Computed values

According to r²SCAN, tetragonal Ga4GeSb2Te (I-4, tetragonal) has an energy of formation of -0.23 eV/atom.
At the r²SCAN level, a (310)-oriented surface of orthorhombic Cd3TeS2 (Cmc2_1, orthorhombic) shows a surface energy of 0.34 J/m2.
At the r²SCAN level, triclinic Ge15TaTe8Se8 (P1, triclinic) shows a calculated band gap of 0.23 eV.
At the r²SCAN level, the (011) surface of AgCu7Ga8O16 (P1) shows a surface energy of 0.95 J/m2.
At the r²SCAN+rVV10 level, a (301)-oriented surface of orthorhombic Sb2TeS2 (Pnma, orthorhombic) shows a surface energy of 0.20 J/m2.
According to r²SCAN, a (110)-oriented surface of tetragonal CrTaO4 (chromium(III) tantalate) (I4_1md, tetragonal) has a surface energy of 1.45 J/m2.
At the r²SCAN level, a (10-14)-oriented surface of trigonal BaCu2SnS4 (barium copper tin sulfide) (P3_121, trigonal) shows a work function of 4.90 eV.
At the RPBE level, a (110)-oriented surface of chalcopyrite BeGeP2 shows an adsorption energy of H by RPBE of -0.37 eV.
At the revTPSS level, tetragonal ScNbSi (P4/nmm, tetragonal) (remark: the magnetic order is undecided) shows a net moment of 0.03 μB/atom.
According to r²SCAN+rVV10, Hf2MoO6 (P21/c) has a net moment of 0.00 μB/atom.
At the PBEsol level, hexagonal zirconium(II) oxide shows a density of 7.07 g/cm³, an energy above competing phases of -63 meV/atom and a states at Fermi level of 0.04 per eV per atom.
At the the study of a defect (r²SCAN+rVV10, against HSE06's band edges) level, silver at an interstitial site (Ag_i) in trigonal InGeSe3 (P-31m, trigonal) shows a defect's formation energy in mid-gap, under the growth that favours it of 0.11 eV and an interstitial's formation energy in mid-gap, from its element of 0.11 eV.